{"formula": "Ti₂Cu₄Zn", "sg": "Immm", "xc": "r²SCAN", "titanium 3d occupation number per atom": 3.1, "mean energy of the filled titanium 3d states measured from the Fermi level [eV]": -1.54, "copper 3d occupation number per atom": 9.7, "mean energy of the filled copper 3d states measured from the Fermi level [eV]": -3.27, "zinc 3d occupation number per atom": 9.9, "mean energy of the filled zinc 3d states measured from the Fermi level [eV]": -7.36}
{"formula": "C₁₇H₁₉ClN₂O", "sg": "P-1", "xc": "r²SCAN+rVV10", "mean Bader effective charge QB of C [e]": 0.09, "mean Bader effective charge QB of H [e]": 0.06, "mean Bader effective charge QB of O [e]": -1.21, "mean Bader effective charge QB of N [e]": -0.59, "mean Bader effective charge QB of Cl [e]": -0.25}